Calculated properties

Task: estimate the r2SCAN on r2SCAN+rVV10 geometries result for a surface W atom (bonded to 10 W, and to F of the adsorbate; 0.1 Å above the adsorbate-free surface's top heavy atom) beside intact adsorbed HF on bare W(110) slab (coverage 0.88 per nm²) (remark: at best metastable, as a reacted form is lower).
Answer: Bader charge of W (ground state) 0.12 e and Bader charge of W (with the core hole, counting its charge) -0.44 e